| compound | symmetry | system | functional | remark | result |
|---|---|---|---|---|---|
| Y2Ni4AlSi3 | C222 | - | r2SCAN+SOC | - | density of states within about 0.4 eV of the Fermi level 0.562 states/eV per atom |
| monoclinic magnesium copper vanadium oxide MgCu₂V₂O₈ | C2/m | F dopant on an O site (next to 2 Cu and 1 V), 1 in 16 | r²SCAN | not the ground state | density of states within about 0.4 eV of the Fermi level 0.192 states/eV per atom; spin polarisation near the Fermi level -89.62 %; net spin moment of the cell 3 μB; largest spin moment on one atom 0.625 μB |
| cubic Ir-Sn compound IrSn₂ | Fm3̄m | - | HSEsol | - | density of states within about 0.4 eV of the Fermi level 0.364 states/eV per atom |
| rhombohedral yttrium rhodium silicide Y₂Rh₃Si | R3̄m | neutral Si monovacancy, 24-atom cell | r²SCAN | - | density of states within about 0.4 eV of the Fermi level 0.479 states/eV per atom |
| cubic Mg-Ir-Ni-Ga compound MgIrNiGa | F4̄3m | Ca dopant on a Mg site, 12.5% Ca | GGA-PBEsol | - | density of states within about 0.4 eV of the Fermi level 0.403 states/eV per atom |
| AlB2-type TaB2 | P6/mmm | Ce substituting for Ta, 25% Ce | LDA | - | density of states within about 0.4 eV of the Fermi level 0.419 states/eV per atom |
| rhombohedral Ti₃S₂SeTe₃ | R3 | - | LDA | - | density of states within about 0.4 eV of the Fermi level 0.539 states/eV per atom |
| orthorhombic Ru-Pt-Al compound Ru₂PtAl₃ | Cmmm | neutral Al monovacancy (14-fold site), 24-atom cell | vdW-DF2 | - | density of states within about 0.4 eV of the Fermi level 0.619 states/eV per atom |
| trigonal barium vanadium oxide Ba₅V₅O₁₄ | P3̄m1 | Y dopant on a Ba site (9-fold site), 1 in 5 | GGA-PBEsol | - | density of states within about 0.4 eV of the Fermi level 0.397 states/eV per atom; spin polarisation near the Fermi level 40.83 %; net spin moment of the cell 5.49 μB; largest spin moment on one atom 1.507 μB |
| orthorhombic VCaO₃ | - | Au dopant on a vanadium site, 1 in 8 | OFR2 | - | density of states within about 0.4 eV of the Fermi level 0.313 states/eV per atom |
| B2 CoAl | Pm-3m | Au substituting for Al, 1 in 16 | GGA-PBEsol | - | density of states within about 0.4 eV of the Fermi level 0.497 states/eV per atom |
| BaPt2P | I41/amd | Te substituting for P, 1 in 8 | GGA-PBEsol | - | density of states within about 0.4 eV of the Fermi level 0.325 states/eV per atom |
| cubic ordered Ta₀.₄₃₇₅Nb₀.₅₆₂₅ | Pm3̄m | neutral Ta monovacancy (site 2 of 3), 32-atom cell | r2SCAN+SOC | - | density of states within about 0.4 eV of the Fermi level 1.174 states/eV per atom |
| cubic Nb-Co-Ni compound NbCo₄Ni | F4̄3m | neutral Nb-on-Ni antisite, 24-atom cell | HSE | - | density of states within about 0.4 eV of the Fermi level 0.456 states/eV per atom; spin polarisation near the Fermi level -6.82 %; largest spin moment on one atom 2.086 μB |
| tetragonal Mg-In-Sn compound Mg₉InSn₂ | P4/mmm | neutral In-on-Sn antisite, 24-atom cell | AM05 | doubtful | density of states within about 0.4 eV of the Fermi level 0.368 states/eV per atom |
| tetragonal V-W compound V₄W₃ | I4/mmm | - | r²SCAN | - | density of states within about 0.4 eV of the Fermi level 1.021 states/eV per atom |
| Mg4Au5Cu | P4/mmm | Cd substituting for Mg (8-fold site), 1 in 16 | GGA-PBEsol | - | density of states within about 0.4 eV of the Fermi level 0.271 states/eV per atom |
| tetragonal calcium gold nickel germanide Ca₂AuNi₃Ge₄ | P4̄m2 | neutral Ge-on-Ni antisite (4-fold site), 30-atom cell | r2SCAN+rVV10 | - | density of states within about 0.4 eV of the Fermi level 0.414 states/eV per atom |
| rhombohedral Mg-Rh-Au-Cu compound Mg₄Rh₂AuCu | R3̄m | Sn dopant on a Mg site (14-fold site), 1 in 16 | r²SCAN | - | density of states within about 0.4 eV of the Fermi level 0.382 states/eV per atom |
| trigonal Sr-Au-Ag-Zn compound SrAu₂AgZn₂ | P3̄m1 | neutral Au-on-Ag antisite, 36-atom cell | GGA-PBEsol | doubtful | density of states within about 0.4 eV of the Fermi level 0.392 states/eV per atom |
| trigonal Nb-W-Mo-Co compound NbW₂MoCo₈ | P3m1 | neutral Mo-on-W antisite (next to 12 Co, 1 Mo and 3 W), 36-atom cell | HSE | - | density of states within about 0.4 eV of the Fermi level 0.799 states/eV per atom |
| orthorhombic Mn-Fe-Pd-Ni compound Mn₂Fe₂PdNi₅ | Pmmm | - | LDA | - | density of states within about 0.4 eV of the Fermi level 1.303 states/eV per atom; spin polarisation near the Fermi level 10.68 %; largest spin moment on one atom 2.493 μB |
| tetragonal barium iridium germanide BaIr₄Ge₆ | I4̄2m | neutral Ir monovacancy, 33-atom cell | r²SCAN | - | density of states within about 0.4 eV of the Fermi level 0.280 states/eV per atom |
| hexagonal Zr-Ag-Al compound ZrAgAl | P6₃/mmc | - | SCAN+rVV10 | - | density of states within about 0.4 eV of the Fermi level 0.711 states/eV per atom |
| Sr2IrNi | R3m | Rh substituting for Ir, 1 in 7 | HSEsol | - | density of states within about 0.4 eV of the Fermi level 0.554 states/eV per atom |
| orthorhombic iron nickel boride FeNiB | Ima2 | - | r2SCAN+rVV10 | - | density of states within about 0.4 eV of the Fermi level 0.553 states/eV per atom; spin polarisation near the Fermi level -54.15 %; largest spin moment on one atom 2.449 μB |
| trigonal InZr₃CN | P3̄m1 | neutral Zr-on-In antisite, 36-atom cell | LDA | - | density of states within about 0.4 eV of the Fermi level 0.447 states/eV per atom |
| famatinite Cu₃SbS₄ | I4̄2m | Ga dopant on a Cu site (site 2 of 2), 1 in 12 | GGA-PBEsol | - | density of states within about 0.4 eV of the Fermi level 0.379 states/eV per atom |
| Ni9InSb2 | P4/mmm | Ga substituting for In, 1 in 4 | r2SCAN+SOC | - | density of states within about 0.4 eV of the Fermi level 0.651 states/eV per atom |
| orthorhombic Ir-Rh compound Ir₅Rh | Amm2 | - | GGA-PBEsol | - | density of states within about 0.4 eV of the Fermi level 1.231 states/eV per atom |
| SrNiCuZn | R3m | Li substituting for Zn, 1 in 8 | HSE | - | density of states within about 0.4 eV of the Fermi level 0.376 states/eV per atom |
| A15 AlV₃ | - | Ag dopant on an Al site, 1 in 8 | r²SCAN | - | density of states within about 0.4 eV of the Fermi level 1.266 states/eV per atom; spin polarisation near the Fermi level -5.38 %; net spin moment of the cell 8.133 μB; largest spin moment on one atom 0.294 μB |